CoNi$_{3}$ (space group P4/nmm)
functional: DFT (r2SCAN)
enthalpy of formation: 0.00 eV/atom

AgGa$_{5}$Se$_{8}$ (space group P-42m)
functional: r2SCAN+rVV10
enthalpy of formation: -0.64 eV/atom

BaSrNiRh (space group R3m)
functional: r2SCAN+rVV10
enthalpy of formation: -0.14 eV/atom

Co$_{2}$Ge (dicobalt germanide) (space group Pnma)
functional: DFT (r2SCAN)
enthalpy of formation: 0.01 eV/atom

BaCuCr$_{2}$O$_{8}$ (space group P-1)
functional: r2SCAN+U
enthalpy of formation: -1.90 eV/atom

La2Rh3PdSi4 (space group P-4m2)
functional: DFT (r2SCAN)
enthalpy of formation: -1.02 eV/atom

LiVMoF6 (space group P-31c)
functional: r2SCAN+U
enthalpy of formation: -2.97 eV/atom

U$_{2}$PuO$_{6}$ (space group Immm)
functional: r2SCAN+U
enthalpy of formation: -3.69 eV/atom

MgAl$_{2}$O$_{4}$ (magnesium aluminate) (space group Pnma)
functional: DFT (r2SCAN)
enthalpy of formation: -3.17 eV/atom
measured: MgAl2O4 (Fd-3m): formation enthalpy -2299.1 kJ/mol (298.15 K, oxide melt solution calorimetry)

Y$_{2}$MgTe$_{3}$ (space group R-3c)
functional: r2SCAN+rVV10
enthalpy of formation: -1.31 eV/atom

Ba$_{2}$Cu$_{2}$Se$_{2}$S (space group C2/m)
functional: r2SCAN+rVV10
enthalpy of formation: -1.42 eV/atom

Cs$_{2}$RaNb$_{2}$O$_{7}$ (space group C2/m)
functional: DFT (r2SCAN)
enthalpy of formation: -2.79 eV/atom

SrCrCuAs$_{2}$ (space group I-4m2)
functional: DFT (r2SCAN)
enthalpy of formation: -0.67 eV/atom

C18H12N4O4 (space group P-1)
functional: r2SCAN+rVV10
enthalpy of formation: -0.17 eV/atom

Ca$_{2}$PtGe$_{2}$Si (space group Fmmm)
functional: DFT (r2SCAN)
enthalpy of formation: -0.82 eV/atom

YCuAg$_{2}$ (space group Cmcm)
functional: DFT (r2SCAN)
enthalpy of formation: -0.24 eV/atom

HfNiPt6 (space group P4/mmm)
functional: DFT (r2SCAN)
enthalpy of formation: -0.62 eV/atom

La$_{2}$NiIr$_{3}$P$_{4}$ (space group P-4m2)
functional: DFT (r2SCAN)
enthalpy of formation: -1.10 eV/atom

C22H28Cd2Cl2N4O6 (space group P-1)
functional: r2SCAN+rVV10
enthalpy of formation: -0.36 eV/atom

Mg$_{6}$In$_{2}$Al (space group P-62m)
functional: DFT (r2SCAN)
enthalpy of formation: -0.09 eV/atom

Y$_{3}$FeAl$_{3}$Ge$_{2}$ (space group P-62m)
functional: DFT (r2SCAN)
enthalpy of formation: -0.71 eV/atom

AgRhIrO6 (space group P-31c)
functional: DFT (r2SCAN)
enthalpy of formation: -0.61 eV/atom

KLiScCl5 (space group C2/c)
functional: r2SCAN+rVV10
enthalpy of formation: -2.36 eV/atom

C$_{18}$H$_{26}$N$_{2}$O$_{10}$P$_{2}$ (space group P-1)
functional: r2SCAN+rVV10
enthalpy of formation: -0.56 eV/atom

RuAl3 (space group P42/mnm)
functional: DFT (r2SCAN)
enthalpy of formation: -0.52 eV/atom

Hf$_{2}$MnZn (space group P4/mmm)
functional: DFT (r2SCAN)
enthalpy of formation: -0.16 eV/atom

Pd12InGa3 (space group P4/mmm)
functional: DFT (r2SCAN)
enthalpy of formation: -0.45 eV/atom

Pa(SO$_{4}$)$_{2}$Br (space group P-3m1)
functional: DFT (r2SCAN)
enthalpy of formation: -1.90 eV/atom

NiPdS$_{4}$ (space group C2/c)
functional: r2SCAN+rVV10
enthalpy of formation: -0.26 eV/atom

SrNi2Rh (space group Pmmn)
functional: DFT (r2SCAN)
enthalpy of formation: -0.08 eV/atom

Na3Bi2ScTe6 (space group C2/m)
functional: r2SCAN+rVV10
enthalpy of formation: -0.89 eV/atom

Sc$_{3}$PdAuIn$_{3}$ (space group P-6)
functional: DFT (r2SCAN)
enthalpy of formation: -0.74 eV/atom